Simulation summary

Calculations on an oxygen self-interstitial in Si5O(PO4)6 in R-3 with r2SCAN with HSE06 band edges (remark: further charges may be stable) yield a number of unpaired electrons in the 0 charge state of 0.00, a number of unpaired electrons in the -1 charge state of 1 and a number of unpaired electrons in the -2 charge state of 0.00.
Calculations on substitutional carbon on the nitrogen site in Hf2N2Se in P6_3/mmc with r2SCAN with HSE06 band edges yield a number of unpaired electrons in the 0 charge state of 1 and a number of unpaired electrons in the -1 charge state of 0.00.
Calculations on a vacancy on the gallium sublattice in ZnInGaO4 in R3m with r2SCAN with HSE06 band edges (remark: further charges may be stable) yield a number of unpaired electrons in the +1 charge state of 2, a number of unpaired electrons in the -1 charge state of 2, a number of unpaired electrons in the -2 charge state of 1 and a number of unpaired electrons in the -3 charge state of 0.00.
Calculations on O on F's site in cubic BaF2 in Fm-3m with r2SCAN with HSE06 band edges yield a number of unpaired electrons in the +3 charge state of 0.00, a number of unpaired electrons in the +2 charge state of 1, a number of unpaired electrons in the 0 charge state of 1 and a number of unpaired electrons in the -1 charge state of 0.00.